Computed values

Within HSE06 hybrid DFT, Pb3Zn3S2Te4 (P4mm) (on the lattice of Pb3Cd3S2Te4) is found to have a calculated band gap of 0.00 eV.
Pt3Se2 (R32) was studied in SCAN+rVV10, where its calculated band gap equals 0.00 eV.
Within HSE06+D3, O1-NiO2 (+3% uniaxial strain along [0001], other dimensions held) is found to have a calculated band gap of 2.76 eV.
B4Mn3 (Immm) was studied in HLE17, where its calculated band gap equals 0.00 eV. Measurements on it find a band gap of 0 eV (metallic, no gap).